Computed values

formula, space group, case, experiment, theory, remark, result
copper aluminum tungsten oxide CuAlW2O8, C2/c, -, -, B3LYP, -, computed energy gap 2.1 eV
ZnTe, F-43m, -, "static permittivity = 10.1 (zincblende, single crystal, clamped)", DFT (PBE), doubtful, total (electronic + ionic) dielectric constant 12
ordered In0.4Ga0.6P, R3m, "-2.25% (0001) biaxial strain, out-of-plane dimension fixed", "In0.4Ga0.6P (alloy, F-43m): optical gap = 1.85 eV (continuous film 3-3.5 nm thick on GaP(111), ion-implanted and annealed, light absorption edge extrapolation)", DFT (PBEsol), -, computed direct band gap 0.987 eV
Ga5PAs2Sb2, Cm, -, -, PBEsol0, -, computed energy gap 1.3 eV
WSSe, -, "two-dimensional (2D) nanosheet, isotropic in-plane strain of +1.5%", -, DFT (PBE), -, lowest zone-centre optic mode frequency (negative when imaginary) 195.5 cm-1
Ge2Au2Te5, P-3m1, -, -, rev-vdW-DF2, doubtful, density of states within about 0.2 eV of the Fermi energy 0.409 states/eV per atom
ZnSiAsSb, R3m, +0.5% biaxial strain in the (0001) plane, -, PBE+D3(BJ), -, density of states within about 0.2 eV of the Fermi energy 0.327 states/eV per atom; mean Fermi speed 4.339 10⁵ m/s
SrCl2, Pnnm, on the lattice of CaCl2, unstrained SrCl2 (Fm-3m): band gap = 7.5 eV, HSEsol, -, computed energy gap 6.9 eV